r2SCAN+D4 run on Cd2GaLiS4 in I-42m, #121 finished: frequency of the lowest Γ-point optical mode (negative values denote imaginary frequencies) = 67.72 cm^-1, one-third of the trace of the high-frequency dielectric tensor = 4.966, n∞ (orientational average) = 2.228, signed birefringence (nε − nω) = 0.038